Computed values

Q: What does WC give for Cu2F3 (space group R-3c) (on the lattice of Ag2F3)?
A: The near-Fermi-level density of states (DOS, window half-width ≈ 0.2 eV) is 1.016 states/eV per atom, the spin polarization near the Fermi level is -99.60 % and the highest spin moment of any atom is 0.401 Bohr magnetons.

Task: estimate the DFT (PBE) result for ThCr2Si2-type LaPd2As2 ((001)-plane biaxial strain: +2%).
Answer: near-Fermi-level density of states (DOS, window half-width ≈ 0.2 eV) 0.338 states/eV per atom, ΔE vs. the undeformed cell 4.952 meV per atom and average in-plane stress (σ_xx + σ_yy)/2 (tensile > 0) 1.968 GPa